Simulation summary

At the r2SCAN+rVV10 level, a Si atom (in Cl5Si2; bonded to 2 Cl and Si, and to 2 O of the surface) of the adsorbed product of the step O-H* + Si2Cl6 → O-Si(SiCl3)Cl2* + HCl (SiCl3 = trichlorosilyl) on hydroxylated cubic bixbyite In2O3(111) (3.4 bridging OH/nm²) (adsorption density 0.56 nm⁻²) (remark: the product may have lower forms) shows a shortest Si-Cl bond distance of 2.13 Å, a max. Si-Cl bond distance of 2.23 Å, a Si-Si bond distance of 2.38 Å, a shortest Si–O bond length to the surface of 1.65 Å, a d_max(Si–O_surf) of 1.83 Å and a vertical offset Δz from the highest non-H atom of the pre-adsorption surface of 1.2 Å.